We ran one-shot HSE06 on r2SCAN+rVV10 orbitals and geometries on a slab model of the orthorhombic Pbcn Hf₀.₅Zr₀.₅O₂ (100) surface (free-standing, 5 cation layers) (indexed on a 4.9 × 5.7 × 5.2 Å cell, Hf and Zr in alternate planes, bare) (remark: not checked against measurements; it may have no barrier to the lower form; only metastable) and found that its surface energy σ (mean of both faces) is 1.89 J m-2 and its relative energy ΔE referenced to monoclinic P21/c bulk is 780.7 meV per cation.